According to PBE+D3, Hg4ZnS5 (R3m) (-2.4% biaxial strain in the (10-10) plane) has a ΔE vs. the undeformed cell of 5.656 meV per atom and a ⟨σ∥⟩ (tension positive) of -1.495 GPa.
At the RPBE level, trigonal SiSe2 (P3_121) (+0.5% (0001) biaxial strain) shows a ΔE vs. the undeformed cell of 0.363 meV per atom and a ⟨σ∥⟩ (tension positive) of 0.204 GPa.
According to r²SCAN, TaVSn2S6TeSe (P3m1) (+2.4% biaxial strain in the (0001) plane, other dimensions held) (remark: doubtful: it includes the strain energy of another functional's geometry) has a ΔE vs. the undeformed cell of 19.91 meV per atom.
At the r²SCAN level, marcasite FeS2 (Pnnm) (+1.6% axial strain in the [001] direction) shows a ΔE vs. the undeformed cell of 2.780 meV per atom and a uniaxial stress (+ tensile, − compressive) of 4.293 GPa.
At the DFT-LDA level, tetragonal Cd2ZnS2Se (I-4m2) (+1% (001) biaxial strain) shows a ΔE vs. the undeformed cell of 0.800 meV per atom and a ⟨σ∥⟩ (tension positive) of 0.542 GPa.
According to MACE-MPA-0 (machine-learned potential), orthorhombic barium strontium zirconium oxide (BaSrZr2O6) (Pmm2) (+1.5% (001) biaxial strain) has a ΔE vs. the undeformed cell of 6.346 meV per atom and a ⟨σ∥⟩ (tension positive) of 4.365 GPa.
At the PBE+D3(BJ) level, rutile-type ZnF2 ([001], [100] shear strain component = +1.5%) shows a ΔE vs. the undeformed cell of 0.292 meV per atom and a shear stress of 0.503 GPa.
At the SevenNet-0 (machine-learned potential) level, wurtzite CdS (+0.8% (0001) biaxial strain) shows a ΔE vs. the undeformed cell of 0.829 meV per atom and a ⟨σ∥⟩ (tension positive) of 0.624 GPa.
According to DFT-LDA, rhombohedral strontium lead chloride (SrPbCl4) (R-3m) (+1.5% axial strain in the [11-20] direction) has a ΔE vs. the undeformed cell of 0.594 meV per atom and a uniaxial stress (+ tensile, − compressive) of 0.484 GPa.
At the MACE-MPA-0 (machine-learned potential) level, tetragonal magnesium niobium oxide (MgNb2O6) (P4_2/mnm) ((001) biaxial strain, ε∥ = -1.5%, ε⊥ = 0) shows a ΔE vs. the undeformed cell of 5.985 meV per atom and a ⟨σ∥⟩ (tension positive) of -5.554 GPa.
At the DFT-LDA level, monoclinic ordered Sc0.5Ga0.5N (C2/m) (+3% (001) biaxial strain) shows a ΔE vs. the undeformed cell of 21.03 meV per atom and a ⟨σ∥⟩ (tension positive) of 10.31 GPa.
According to PET-OMat-S (machine-learned potential), orthorhombic intermetallic Fe2CoNi (Pmmm) ((001) biaxial strain, ε∥ = +2%, ε⊥ = 0) has a ΔE vs. the undeformed cell of 3.161 meV per atom and a ⟨σ∥⟩ (tension positive) of -0.770 GPa.
At the GGA-PBE level, YAgGe (P-62m) (-1% uniaxial strain along [11-20]) shows a ΔE vs. the undeformed cell of 0.741 meV per atom and a uniaxial stress (+ tensile, − compressive) of -1.234 GPa.
According to GGA-PBEsol, orthorhombic ordered AlP0.25Sb0.75 (Pmm2) (-1% (001) biaxial strain) has a ΔE vs. the undeformed cell of 1.554 meV per atom and a ⟨σ∥⟩ (tension positive) of -0.916 GPa.
At the PET-MAD-S 1.6 (machine-learned potential) level, zinc-blende InSb (F-43m) (+1.2% uniaxial strain along [111]) shows a ΔE vs. the undeformed cell of 1.210 meV per atom and a uniaxial stress (+ tensile, − compressive) of 0.879 GPa.
At the PBE+D3(BJ) level, rhombohedral sodium bismuth sulfide (NaBiS2) (R-3m) (-1% (0001) biaxial strain) shows a ΔE vs. the undeformed cell of 1.506 meV per atom and a ⟨σ∥⟩ (tension positive) of -0.998 GPa.
At the PET-OMat-S (machine-learned potential) level, FeB-type TiSi (-0.75% (001) biaxial strain) shows a ΔE vs. the undeformed cell of 1.653 meV per atom and a ⟨σ∥⟩ (tension positive) of -2.389 GPa.
At the GGA-PBEsol level, Sr3Ti2SnO9 (P4/mmm) (-1.6% uniaxial strain along [001]) shows a ΔE vs. the undeformed cell of 3.190 meV per atom and a uniaxial stress (+ tensile, − compressive) of -5.033 GPa.
According to SevenNet-0 (machine-learned potential), monoclinic Cs2O6IBr (Cm) ((001) biaxial strain, ε∥ = -3%, ε⊥ = 0) has a ΔE vs. the undeformed cell of 4.734 meV per atom and a ⟨σ∥⟩ (tension positive) of -1.288 GPa.
At the PBE+D3(BJ) level, monoclinic indium sulfide (InS) (C2/m) (+2% (010) biaxial strain) shows a ΔE vs. the undeformed cell of 5.237 meV per atom and a ⟨σ∥⟩ (tension positive) of 1.871 GPa.
According to MACE-MPA-0 (machine-learned potential), orthorhombic LaSO (Cmce) (+0.75% axial strain in the [100] direction) has a ΔE vs. the undeformed cell of 0.289 meV per atom and a uniaxial stress (+ tensile, − compressive) of 0.658 GPa.
At the MACE-MPA-0 (machine-learned potential) level, delta2-MoN ([0001], [11-20] shear strain component = +4.5%) shows a ΔE vs. the undeformed cell of 12.26 meV per atom and a shear stress of 8.735 GPa.
According to MACE-MPA-0 (machine-learned potential), tetragonal intermetallic Sc4CuAgAl2 (P4/mmm) (-1% (001) biaxial strain) has a ΔE vs. the undeformed cell of 1.086 meV per atom and a ⟨σ∥⟩ (tension positive) of -0.877 GPa.
According to PET-OMat-S (machine-learned potential), wurtzite InAs (-1% (11-20) biaxial strain) has a ΔE vs. the undeformed cell of 1.638 meV per atom and a ⟨σ∥⟩ (tension positive) of -0.908 GPa.